Computed values

amorphous SiO₂ with 4.1 OH/nm², reaction O-H* + Ru(EtCp)2 → O-Ru(EtCp)* + EtCpH (Ru(EtCp)2 = bis(ethylcyclopentadienyl)ruthenium) at a full inhibitor layer of butyl(dimethylamino)dimethylsilane (bound by SiMe2(nBu)(NMe2) + H* → SiC6H15* + C2H7N; 2.1 per nm²), 1.45 nm² supercell, gas pressure 10 Pa by transition-state theory on optB88-vdW//r²SCAN+rVV10 (remark: not checked against measurements; one patch of a glass that a learned potential made; the separated products may be too high; the slab has a lower form; with estimated vibrations) → log10 of the rate constant of desorption of the gaseous product in s⁻¹ (250 °C) 11.8
hydroxylated monoclinic HfO2(-111), with 2.3 terminal OH and 2.3 bridging OH per nm², reaction [C6H6N]* + HfCl4 → Cl* + [C6H6N]HfCl3 at a full inhibitor layer of aniline (bound by aniline + OH* → C6H6N* + H2O; 4.6 per nm²), 1.31 nm² cell, gas at 10 Pa by transition-state theory on ωB97M-V//r²SCAN+rVV10 (remark: not checked against measurements; with estimated vibrations) → log10 of the rate constant of desorption of the gaseous product in s⁻¹ (250 °C) 12.6
Ru (0001), bare, reaction [C6H5N]H* + Hf(OtBu)4 → [C6H5N]Hf(OtBu)3* + tBuOH (Hf(OtBu)4 = tetrakis(tert-butoxo)hafnium) at a full inhibitor layer of aniline (bound by aniline → C6H6N* + ½ H2; 1.9 per nm²), 1.57 nm² supercell, gas pressure 10 Pa by transition-state theory on rev-vdW-DF2//r²SCAN+rVV10 (remark: not checked against measurements; with estimated vibrations) → log10 of the rate constant of desorption of the gaseous product in s⁻¹ (250 °C) 11.0, log10 of the reaction probability per collision (250 °C) -5.4
amorphous Ta₂O₅ with 4.7 OH/nm², reaction [C2H5O]* + MoCl5 → Cl* + [C2H5O]MoCl4 at a full inhibitor layer of ethanol (bound by EtOH + OH* → C2H5O* + H2O; 4.7 per nm²), less one molecule per cell,, 1.27 nm² supercell, gas pressure 10 Pa by transition-state theory on optB88-vdW//r²SCAN+rVV10 (remark: not checked against measurements; in the adsorbed product the ligand only bridges to the surface; one patch of a glass that a learned potential made; the separated products may be too high; the slab has a lower form; with estimated vibrations) → log10 of the rate constant of desorption of the gaseous product in s⁻¹ (400 °C) 9.8
a-MoO₃ surface (4.1 OH nm⁻²) representing the native oxide of molybdenum, reaction Ru(tmm)(CO)3 → Ru(tmm)(CO)2* + CO (Ru(tmm)(CO)3 = tricarbonyl(trimethylenemethane)ruthenium) at a full inhibitor layer of acetic acid (bound by AcOH + OH* → C2H3O2* + H2O; 4.1 per nm²), 1.46 nm² supercell, gas pressure 10 Pa by transition-state theory on optB88-vdW//r²SCAN+rVV10 (remark: not checked against measurements; a structure isn't fully relaxed; one patch of a glass that a learned potential made; the reference layer relaxed to a lower form; with estimated vibrations) → log10 of the rate constant of desorption of the gaseous product in s⁻¹ (250 °C) 12.9
hydroxylated m-ZrO₂(-111) surface (4.5 bridging OH/nm²), reaction [C4H10O3P]H* + Ru(EtCp)2 → [C4H10O3P]Ru(EtCp)* + EtCpH (Ru(EtCp)2 = bis(ethylcyclopentadienyl)ruthenium) at a full inhibitor layer of butylphosphonic acid (bound by BuPO3H2 + OH* → PC4H10O3* + H2O; 4.5 per nm²), 1.33 nm² supercell, gas pressure 10 Pa by transition-state theory on HSE06-D3(BJ)//r²SCAN+rVV10 (remark: not checked against measurements; the reference layer relaxed to a lower form; with estimated vibrations) → log10 of the rate constant of desorption of the gaseous product in s⁻¹ (250 °C) 11.1
amorphous WO3 with 4.1 OH per nm² (a model of tungsten's native oxide), carrying the product of O-H* + RuCp2 → O-Ru(C5H5)* + CpH, reaction Ru(C5H5)* + H2 → RuH* + CpH, 1.46 nm² supercell, gas pressure 10 Pa by transition-state theory on r²SCAN+rVV10 (remark: not checked against measurements; one patch of a glass that a learned potential made; the precursor's own reaction is doubtful; with estimated vibrations) → log10 of the rate constant of desorption of the gaseous product in s⁻¹ (250 °C) -13.8, log10 of the forward rate per site in s⁻¹, ignoring the reverse reaction (250 °C) -7.8
wurtzite-type CoO(0001) surface with a bridging OH coverage of 5.7 nm⁻² (model of the native oxide of Co), reaction Ru(EtCp)2 → C14H17Ru* + H* (by C-H scission, and then H2O leaves to the gas; Ru(EtCp)2 = bis(ethylcyclopentadienyl)ruthenium) at a full inhibitor layer of (dimethylamino)trimethylsilane (bound by SiMe3(NMe2) + H* → SiC3H9* + C2H7N; 2.8 per nm²), less one molecule per cell,, 1.40 nm² supercell, gas pressure 10 Pa by transition-state theory on r²SCAN+rVV10 (remark: not checked against measurements; with estimated vibrations) → log10 of the rate constant of desorption of the gaseous product in s⁻¹ (250 °C) 10.4, log10 of the reaction probability per collision (250 °C) -4.9